According to transition-state theory on HSE06-D3(BJ)//r2SCAN+rVV10, the reaction O-H* + SiMe3(OMe) → O-SiMe3* + MeOH (SiMe3(OMe) = methoxytrimethylsilane) on non-crystalline SiO₂ with 4.1 surface OH groups per square nanometer (1.45 nm² supercell, gas pressure 10 Pa) (remark: r2SCAN+rVV10 missed its lab check on sticking probabilities; one patch of a glass that a learned potential made; the slab has a lower form) has an Arrhenius activation energy of the reaction from the adsorbed state at 250 °C of 1.57 eV, a log10 of the rate constant from the adsorbed state in s⁻¹ at 250 °C of -3.6, a log10 of the rate constant of the reverse reaction in s⁻¹ at 250 °C of -2.2 and a decadic logarithm of the reaction probability per incident molecule at 250 °C of -11.9.